Simulation summary

formula; system; method; mean surface-adsorbate C-Mo bond length [Å]; average Bader partial charge of the largest surface-bound fragment of a molecule [e]; change in the cell's dipole moment from the uninhibited surface (positive if its positive end points outward) [e Å]
bare Mo(110); inhibitor layer of 1-hexyne (bound by BuCCH → C6H9* + ½ H2), 1.54 nm² cell, 0.7 molecules per nm²; r2SCAN+rVV10; 2.19; -1.40; 0.41